compound & symmetry & case & method & remark & vacuum work function [eV] \\
\hline
ordered Ti$_2$CGe$_{0.5}$Sn$_{0.5}$(11-20) slab & P-6m2 & 6.2 Å thick film & r2SCAN+rVV10 & - & 3.57 \\
Ni$_3$Cu(010) slab & C2/m & 7.4 Å thick film & HSE06 & doubtful & 4.08 \\
ScCo$_4$Sb$_2$(100) slab & P4$_2$/mnm & 10.9 Å thick film & r²SCAN & - & 4.50 \\
Ba$_2$Zn & - & film with its surfaces parallel to the (110) planes, about 12 Å thick, with strontium in place of the outermost barium & HSE06 & - & 2.71 \\
IrRh$_2$Pt(110) slab & P4/mmm & 5.7 Å thick film & HSEsol+SOC & - & 5.39 \\
Ti$_2$TaFe(110) slab & P4/mmm & 10.5 Å thick film & GGA-PBEsol & - & 4.40 \\
CoNiSi(001) slab & Pnma & 14.0 Å thick film & optB86b-vdW & - & 4.85 \\
In2AuCoSb2 & - & (11-20) film, about 9 Å thick (on the ordered crystal's own axes) & HSE06 & - & 4.54 \\
YScAgCu(110) slab & P4mm & 4.8 Å thick film & GGA-PBEsol & - & 3.33 \\
Ti$_5$Sn & - & film with its surfaces parallel to the (100) planes, around 8 Å in thickness & HSE06 & - & 3.99 \\
IrPdGe$_2$(100) slab & Pmn2$_1$ & 10.9 Å thick film & r2SCAN+SOC & - & 4.70 \\
BaPt$_4$Si$_4$(001) slab & I4/m & 6.9 Å thick film & HSE06 & - & 4.10 \\
RuSn(110) slab & Pm-3m & 18.1 Å thick film & r²SCAN & doubtful & 4.65 \\
BaInP & - & film with its surfaces parallel to the (100) planes, ca. 8 Å thick, in the ordered crystal's own setting, outermost Ba sites occupied by Ca & HSE06 & - & 3.97 \\
CaPdAuGa$_2$ & - & film with its surfaces parallel to the (100) planes, ca. 8 Å thick, in the ordered crystal's own setting, outermost Au sites occupied by Cu & GGA-PBEsol & - & 3.73 \\
Co$_3$Ga$_2$Al$_2$(0001) slab & R-3m & 6.4 Å thick film & LDA & - & 4.90 \\
Ta$_4$AlSi(100) slab & I422 & 6.2 Å thick film & GGA-PBEsol & - & 4.01 \\
filled beta-Mn-type Mo$_3$Pd$_2$N(001) slab & - & 5.1 Å thick film & HSE03 & - & 4.30 \\
Tl$_2$CdGeS$_4$(001) slab & I-42m & 9.7 Å thick film & LDA & doubtful & 5.46 \\
LaAg$_3$Sb$_2$(10-10) slab & P-3m1 & 12.0 Å thick film & r²SCAN & doubtful & 4.22 \\
MnFe2Ni & I4/mmm & (100) surface, 6.9 Å film & HISS & doubtful & 3.91 \\
Au5Cu & P4/mmm & (110) surface, 4.0 Å film & r²SCAN & - & 5.28 \\
TaRuFeAl(110) slab & F-43m & 17.0 Å thick film & r2SCAN+rVV10 & doubtful: the cells may be in different spin or electronic states, so their differences needn't come from the stated change & 4.69 \\
Co$_2$Ag$_2$Cu(11-20) slab & R3m & 8.0 Å thick film & r²SCAN & - & 4.17 \\
SrZnBiSb(100) slab & I4/mmm & 6.7 Å thick film & GGA-PBEsol & - & 3.97 \\
Sc$_2$Cu$_2$In(101) slab & P4/mbm & 12.3 Å thick film & r2SCAN+SOC & - & 3.35 \\
YAg2Al & Fm-3m & (110) surface, 9.5 Å film & HISS & - & 3.62 \\
Hf$_3$RhPd$_2$Al$_3$(10-10) slab & P-62m & 12.4 Å thick film & HSE06 & - & 3.92 \\
Ru2CeP2 & I4/mmm & (100) facet, 6.0 Å film & r²SCAN & doubtful: the cell's symmetry or starting geometry may have kept it from a lower structure & 4.11 \\
AsP & - & lead-for-arsenic substitution (Pb$_{\mathrm{As}}$) in a sheet, 1 out of 16 & GGA-PBEsol & doubtful: a missing or small moment may come from starting with too little spin, or none & 5.35 \\
La$_2$AuGe(110) slab & Fm-3m & 7.9 Å thick film & GGA-PBEsol & - & 3.14 \\
MgScZr$_2$(110) slab & P4mm & 4.5 Å thick film & MVS & - & 3.55 \\